At the DFT-r2SCAN level, AlCu3Ni3Rh in R3m, no. 160 shows a volume per atom of 11.6 Å³/atom.

According to DFT-r2SCAN, Al2Cu2SeTe3 in C2, no. 5 has an effective mass of electrons of 0.17 m_e.

According to v2-sregTM, Al3Ni in Pmmm, no. 47 (-1.6% isotropic strain within the (010) plane) has a calculated E_gap of 0.00 eV. In experiments on unstrained Al3Ni (Pnma), the band gap is 0 eV (metallic, no gap).

According to SevenNet-l3i5 (machine-learned potential), Co5PdCu2 in R3m has a lowest optical phonon frequency at Γ (imaginary shown as negative) of 43.59 cm-1.

According to DFT-PBEsol, AsHNaSc in P6_3mc, no. 186 has a volume per atom of 19.1 Å³/atom.

According to DFT-r2SCAN, F6PbRe in R-3, no. 148 has an effective mass of electrons of 2.25 m_e.

At the DFT-HSE06 level, AlGaK4Li2P4 in I222, no. 23 (-0.75% isotropic strain within the (001) plane) shows a volume per atom of 22.9 Å³/atom.

According to MACE-MPA-0 (machine-learned potential), Mg3N4W in C2/m, no. 12 (+0.5% isotropic strain within the (001) plane) has an energy difference ΔE with respect to the unstrained lattice of 0.230 meV atom⁻¹ and an avg. in-plane stress (+ = tension) of 0.572 GPa.

At the rev-vdW-DF2 level, ordered Zn0.5Hg0.5S in P2_1/m, no. 11 shows a volume per atom of 23.6 Å³/atom.

At the DFT-r2SCAN level, L12 AlNi3 shows a total magnetic moment per atom of 0.22 μB per atom. As measured, it has a saturation moment per atom of 0.0575 μB (L12).

At the MS2 level, GaO4V in Cmmm, no. 65 (remark: doubtful: it includes the strain energy of another functional's geometry) shows a ΔEf of -2.00 eV atom⁻¹.

At the DFT (LDA) level, Cu4Hf3Ta in P4/mmm, no. 123 shows a near-Fermi-level density of states (DOS, window half-width ≈ 0.2 eV) of 1.142 states/eV per atom.

According to rev-vdW-DF2, HfSnS4 in C2/m has a ΔEf of -1.06 eV atom⁻¹.

According to PET-OMat-S (machine-learned potential), Ti2FePt9 in P4/mmm (remark: not the ground state) has a lowest optical phonon frequency at Γ (imaginary shown as negative) of 61.65 cm-1.

At the HISS level, AgAlBa2 in R3m, no. 160 shows a calculated E_gap of 0.00 eV.

According to MEAM (force field), CuPt5 in P4/mmm, no. 123 has a volume per atom of 14.5 Å³/atom.